crystal & symmetry & system & method & remark & result & lab value \\
\hline
ordered GaSe$_{0.5}$S$_{0.5}$ & R3m & - & PBEsol+D3(BJ) & doubtful: it includes the strain energy of another functional's geometry & formation energy from the elements -0.6 eV per atom & - \\
ordered In$_{0.25}$Ga$_{0.75}$Te & P3m1 & Pb$_{In}$ defect, site fraction 1/4 & PBE+D3(BJ) & - & substitution energy 0.9 eV & - \\
wurtzite AlN & P63mc & Ge substituting for Al, 1 in 18 & r²SCAN & - & substitution energy 5.5 eV & - \\
4H-SnS$_2$ & - & 2D sheet, 4-layer slab & PBE+D3(BJ) & - & cleaving energy 0.3 J/m² & - \\
Li$_2$AuGa & F-43m & Cd$_{Li}$ defect (next to 4 Ga and 4 Li), site fraction 1/16 & WC & - & density of states within about 0.4 eV of the Fermi energy 0.287 states/eV per atom & - \\
InGa3O6 & R3 & - & GGA-PBEsol & - & volume per atom 10 Å³ per atom & - \\
Zn$_2$HfO$_4$ & Fd-3m & Y$_{Hf}$ defect, site fraction 1/4 & PW91 & doubtful: the moment doesn't fit the electron count, so bands are partly filled on this k-mesh & cell spin magnetic moment 0.776 μ_B; max. atomic spin moment m$_s$ 0.055 μ_B & - \\
Ni$_3$Al$_4$(001) slab & C2/m & slab thickness = 9.0 Å & GGA-PBEsol & - & density of states within about 0.2 eV of the Fermi energy 0.554 states/eV per atom & - \\
cubic CsPbCl$_3$ & Pm-3m & - & GGA-PBEsol & - & a-axis lattice constant 5.607 Å; ρ 4.205 g cm⁻³; mean nearest-neighbour distance 3.036 Å; avg. distance from Cl to its 2 NNs 2.804 Å & a = 5.605 Å (cubic), density = 4.168 g/cm³ (cubic perovskite, 323 K, X-ray density) \\
Hg$_2$AsI(11-20) slab & R3m & slab thickness = 8.9 Å & LDA & - & ionization energy 5.4 eV & - \\
ordered PtSe$_{0.5}$S$_{1.5}$ & - & 2D sheet & GGA-PBE & doubtful & conduction band minimum below the vacuum level 4.7 eV & - \\
CsNa$_2$BO$_3$(100) slab & Pmmn & slab thickness = 11.7 Å & GGA-PBE & - & conduction band minimum below the vacuum level 1.8 eV & - \\
ordered In$_{0.5}$Al$_{0.5}$N & P3m1 & Li$_{i}$ (q = 0) defect, 36-atom cell, μ$_i$ = μ$_i$(pure element) & GGA-PBEsol & - & energy of formation 1.0 eV & - \\
KMo2AgC2 & P-6m2 & neutral Ag vacancy, 24-atom cell & GGA-PBEsol & - & density of states within about 0.4 eV of the Fermi energy 0.689 states/eV per atom & - \\
ZrPtSe$_4$ & P-3m1 & Al$_{Pt}$ defect, site fraction 1/4 & PBE+D3(BJ) & doubtful: the average over energy may be far from the value at the Fermi level itself, and can even change the other way & density of states within about 0.4 eV of the Fermi energy 0.283 states/eV per atom & - \\
half-Heusler TiNiSn & F-43m & Sn$_{Ti}$ (q = 0) defect, 24-site supercell & GGA-PBE & - & average displacement of first-nearest-neighbor atoms away from the defect site 0.034 Å; largest host-atom relaxation distance 0.057 Å & - \\